Q: What does rMS-RPBEl give for Er2CuO4 in I4/mmm?
A: The magnetic moment per atom is 0.85 μB/atom.

Q: What does hybrid DFT (HSE06) give for nickel(II) orthosilicate spinel?
A: The magnetic moment per atom is 0.57 μB/atom.